When Sb_{Ti} (site 3 of 3) in monoclinic Ti3PbO7 in P21/m, #11 (1/12 substitution) is calculated with SOGGA11, the net spin magnetisation per cell is 0.998 μ_B and the largest local spin magnetic moment μ_spin is 0.147 μ_B.
When monoclinic La3Mg2B in P2/m, #10 is calculated with DFT-PBEsol, the cell volume per atom is 27.7 Å3/atom.
When the (111) surface of Mg3Ga in Pm-3m (10.0 Å film) is calculated with PET-MAD-S 1.6 (machine-learned potential), the surface energy σ is 0.64 J/m².
When rhombohedral Pb2SnFeO6 in R3, #146 is calculated with r2SCAN+rVV10 (remark: doubtful), the c is 19.02 Å.
When a neutral Au vacancy in Au3Ag in P63/mmc (24-atom cell, Ag-rich) is calculated with hybrid DFT (HSE06) (remark: doubtful: it includes the strain energy of another functional's geometry), the formation energy E_f is 0.79 eV.
We ran HISS on the (110) surface of Ir2NiGe4 in C2/m (10.1 Å film) (remark: doubtful: it includes the strain energy of another functional's geometry) and found that its surface energy σ is 1.59 J/m².
When orthorhombic BaO3 in Aea2, #41 is calculated with PET-OMat-S (machine-learned potential), the cell volume per atom is 17.7 Å3/atom.
When Lu_{Ca} in tetragonal Cu2CaO4 in I41/a, #88 (1/4 substitution) is calculated with DFT-PBEsol, the theoretical maximum bandgap in the neighbourhood of the Fermi energy is 0.577 eV and the theoretical E_LUMO − E_HOMO is 0.000 eV.